| crystal | space group | method | magnetic moment per atom [μB/atom] |
|---|---|---|---|
| LiAs3O4Br2 | Pc | r2SCAN+rVV10 | 0.0 |
| strontium metaantimonate (SrSb₂O₆) | C2/m | hybrid DFT (HSE06) | 0.0 |
| K₂Ga₂Al₃F₁₃ | C2/m | r2SCAN+rVV10 | 0.0 |
| NaLi3I4 | Pca21 | DFT (r2SCAN) | 0.0 |
| SrAlSi | P6̄m2 | DFT (r2SCAN) | 0.0 |
| calcium diantimonide (CaSb₂) | P2₁/m | DFT (r2SCAN) | 0.0 |
| β-zirconium nitride bromide | - | r2SCAN+rVV10 | 0.0 |
| LuOBr | P4/nmm | r2SCAN+rVV10 | 0.0 |
| ThHf(CN₂)N₂ | P3m1 | DFT (r2SCAN) | 0.0 |
| Sc₂TcIn | Fm3̄m | DFT (r2SCAN) | 0.0 |
| MoMnP | Pnma | DFT (r2SCAN) | 0.0 |
| 1T-silicon ditelluride | - | r2SCAN+rVV10 | 0.0 |
| SrIn₆ | P4/nbm | DFT (r2SCAN) | 0.0 |
| Nb₂B | Cmcm | B3LYP | 0.0 |
| ThGeSe | I4/mmm | DFT (r2SCAN) | 0.0 |
| layered lithium cobalt dioxide | R3̄m | r2SCAN+U | 0.0 |
| Ca₄BiSbO | I4mm | DFT (r2SCAN) | 0.0 |
| Pt4Al5Si3 | P-43m | DFT (r2SCAN) | 0.0 |
| Ba₂H₂Te | P3̄m1 | r2SCAN+rVV10 | 0.0 |
| Rb3LuGe3O9 | P212121 | DFT (r2SCAN) | 0.0 |
| Zr3B4C | R-3m | DFT (r2SCAN) | 0.0 |
| Rb3CrN3 | Cmcm | DFT (r2SCAN) | 0.0 |
| OsIr₃Al₄ | Im3̄m | DFT (r2SCAN) | 0.0 |
| sodium zinc arsenate (NaZnAsO₄) | I4̄ | DFT-PBEsol | 0.0 |
| In₃PTe₂ | R3m | DFT (r2SCAN) | 0.0 |
| Mn₂Co₂C | P4/mmm | DFT-PBE | 0.5 |
| YPt5Al2 | I4/mmm | DFT (r2SCAN) | 0.0 |
| Sr₃Sn₂N₂ | P2₁/m | DFT (r2SCAN) | 0.0 |
| HfTi2Se3S3 | R3 | r2SCAN+D4 | 0.0 |
| LaYBr₂ | P3̄m1 | r2SCAN+rVV10 | 0.0 |
| Na₂BeH₄ | P2₁/m | DFT (r2SCAN) | 0.0 |
| NbSiS4 | C2/m | DFT (r2SCAN) | 0.0 |